{"compound": "am-InGaZnO4", "system": "Ga atom (bonded to 4 O; 2.65 Å from the defect) at an O vacancy (charge 0; the missing O was bonded to 1 In, 1 Ga and 1 Zn; nearest metals Zn at 1.7 Å, Ga at 1.7 Å, In at 2.5 Å, Ga at 2.6 Å and In at 2.9 Å)", "method": "r2SCAN", "remark": "such values missed their lab check; a learned potential made the glass; includes a lasting rearrangement of the glass", "quadrupole coupling C_Q of ⁷¹Ga [MHz]": 19.2, "field-gradient asymmetry η": 0.51}
{"compound": "am-Ga2O3", "system": "Ga atom (bonded to 5 O at 1.90 to 1.97 Å) (the higher in coupling of 2 such), defect-free, quenched sample 2", "method": "LAK on r2SCAN geometries", "remark": "such values missed their lab check; a learned potential made the glass", "quadrupole coupling C_Q of ⁷¹Ga [MHz]": 17.3}
{"compound": "amorphous 1:3:2 indium-gallium-zinc oxide", "system": "Ga atom (bonded to 4 O; 3.18 Å from the defect) at an O vacancy (charge 0; the missing O was bonded to 2 In and 1 Ga; nearest metals In at 1.6 Å, Ga at 1.9 Å, In at 2.0 Å, Ga at 3.2 Å and Ga at 3.2 Å)", "method": "r2SCAN", "remark": "such values missed their lab check; a learned potential made the glass; the sign means little, as η is near 1", "quadrupole coupling C_Q of ⁷¹Ga [MHz]": 14.3, "field-gradient asymmetry η": 0.96}